Within rev-vdW-DF2, the band of the antisymmetric Mo-F stretch of F bonded to Mo (mixed with the motion of the slab's own bonds; the higher in wavenumber of 2 such; 2 modes per cell) at the reacting site after the step N-MoF5* + NH3 → N-MoF4(NH2)* + HF (earlier: MoF6 binds at N-H and loses F as HF; one surface proton had also moved) on β-Si3N4(0001) with 6.0 NH2/nm² and 6.0 NH/nm² (A_cell = 1.5 nm²) (remark: the product may have lower forms) is found to have a mean internuclear distance r of the bonds taking part in the stretch of 1.941 Å.
The band of the Si-Cl stretch of Cl bonded to Si (mixed with the motion of the slab's own bonds; one mode per cell) at the reacting site before the step Cl* + H* → HCl(g) (with one atom from each of two neighbouring top atoms that aren't dimerised (SiH-Cl and GeH-H); each site atom also has an outer H) on Si(001)-2×1 with all other surface sites capped by H (A_cell = 2.4 nm²) was studied in DFT (PBEsol), where its mean internuclear distance r of the bonds taking part in the stretch equals 2.079 Å.
Within r²SCAN+rVV10, the band of the O-H stretch of OH bonded to Hf (the higher in wavenumber of 2 such; one mode per cell) at the reacting site after the step Hf-O-H* + SiCl4 → Hf-O-SiCl3* + HCl (earlier: HfCl4 binds at O-H and loses Cl as HCl, then H2O replaces the grafted group's Cl with OH, releasing HCl (three times)) on alpha-cristobalite SiO2 (101) surface carrying 4.9 × 10¹⁴ single silanols/cm² (A_cell = 1.6 nm²) (remark: the product may have lower forms) is found to have a mean internuclear distance r of the bonds taking part in the stretch of 0.958 Å and a longitudinal interatomic force constant (Cartesian IFC) of the bond of 51.4 eV/Å².
Within r²SCAN+rVV10, the band of the Hf-Cl stretch of Cl bonded to two Hf (mixed with the skeletal bend at Hf bonded to Cl and six O; one mode per cell) at the reacting site after the step O-H* + HfCl4 → O-HfCl3* + HCl on hydroxylated (001) face of monoclinic-phase HfO2 with bridge-bonded OH at an areal density of 7.6 nm⁻² (A_cell = 1.1 nm²) (remark: the product may have lower forms) is found to have a mean internuclear distance r of the bonds taking part in the stretch of 2.421 Å and a longitudinal interatomic force constant (Cartesian IFC) of the bond of 8.4 eV/Å².
Within r²SCAN+rVV10, the band of the O-H stretch of OH bonded to two Al (the higher in wavenumber of 2 such; 7 modes per cell) on hydroxylated α-Al2O3(0001), with 15.3 bridging OH per nm² (1.4 nm² cell) is found to have a mean internuclear distance r of the bonds taking part in the stretch of 0.957 Å and a longitudinal interatomic force constant (Cartesian IFC) of the bond of 51.1 eV/Å².
Within r²SCAN+rVV10, the band of the S-H stretch of SH bonded to Ge (4 modes per cell) on Ge(100)-(2×1) with coadsorbed SH and H (one pair per dimer, all SH along one edge of the dimer row) (A_cell = 1.3 nm²) is found to have a mean internuclear distance r of the bonds taking part in the stretch of 1.347 Å and a longitudinal interatomic force constant (Cartesian IFC) of the bond of 24.5 eV/Å².